Calculated properties

formula & symmetry & case & functional & volume [Å³/atom] \\
\hline
SrFeCoSi2 & I-4m2 & +0.75% biaxial strain in the (001) plane & r2SCAN meta-GGA & 16.9 \\
Mn2Ge & P63/mmc & +0.5% biaxial strain in the (0001) plane & OFR2 & 12.5 \\